Task: estimate the r2SCAN meta-GGA result for Cd₂ZnNAs (#11).
Answer: volume per atom 18.0 Å³ per atom

Q: What does HSE06 hybrid DFT give for a neutral Nb vacancy defect in Heusler NbNi₂Sn (32-atom supercell, referenced to the pure elements) (remark: doubtful: it includes the strain energy of another functional's geometry)?
A: The E_f is 0.66 eV.

Q: What does r2SCAN meta-GGA give for the (110) surface of Y2AuP2O (C2/m) (7.7 Å film)?
A: The E_vac − E_CBM is 3.18 eV.

Q: What does HISS give for the (112̄0) face of ZrTa₂NbN₄ (#187) (t_film = 6.0 Å)?
A: The DOS within ~0.2 eV of E_F is 0.361 states/eV per atom.

Q: What does r2SCAN meta-GGA give for Co at the Rh position in V₂WRh (#123) (1/8 substitution)?
A: The lattice constant a is 3.040 angstrom, the c is 6.043 angstrom, the average distance from the dopant site to its 8 nearest neighbors is 2.616 angstrom and the volumetric strain based on volume per atom is -0.357 %.

Q: What does r2SCAN meta-GGA give for N at the O position (site 4 of 4) in haradaite (SrVSi₂O₇) (1/28 substitution)?
A: The total spin magnetic moment of the cell is 3 μ_B and the maximum local spin moment is 0.782 μ_B.

Q: What does r2SCAN meta-GGA give for Bi substituting for Mo in Mg2Mo3O8 (P63mc) (1 in 6) (remark: doubtful: the reference from which the result counts may be unsound)?
A: The volumetric strain based on volume per atom is 4.837 %.

Task: estimate the r2SCAN meta-GGA result for MgNbZn2 (P4/mmm).
Answer: lattice constant a 2.947 angstrom, c 7.446 angstrom, calculated density 6.365 g/cm3, average nearest-neighbor distance ⟨d_NN⟩ 2.790 angstrom and shortest nearest-neighbor distance 2.785 angstrom